First-principles data

With optB88-vdW//rev-vdW-DF2, we obtain for NH2NH(a) → NHNH(a) + H(a) on the Ru(0001) surface with a preadsorbed fluorine density of 9.8 atoms/nm² (1.02 nm² surface supercell) (remark: not checked against measurements) a reaction energy with each species adsorbed separately of 1.03 eV.